Calculated properties

clean Mo(110), surface Mo atom (bonded to 10 Mo, and to F of the adsorbate; level with the adsorbate-free surface's top heavy atom; one of 2 alike) beside intact adsorbed hexafluorobutadiene, surface coverage 0.89 nm⁻² by RPBE ΔSCF on r2SCAN+rVV10 geometries (remark: its lab check passed, but had no case like this; at best metastable, as a reacted form is lower) => core-level Mo 3d5/2 binding energy (from the Fermi level, calibrated to one measured line) 227.76 eV, core-level Mo 3d5/2 binding-energy shift (relative to the substrate's own line) -0.13 eV